r²SCAN run on C interstitial at the asymmetric Σ75 (3 4̄ 0)/(2 1̄1 10) grain boundary in fcc Rh (misorientation 52.2°), position 2 in the MLIP stability order of 141 sites (most stable = 1), coverage of 0.92 solute atoms per nm² finished: shortest C–Rh interatomic distance = 1.93 Å, QTAIM (Bader) atomic charge of the C solute = -0.52 e, volume of the C solute's Voronoi cell = 9.8 Å3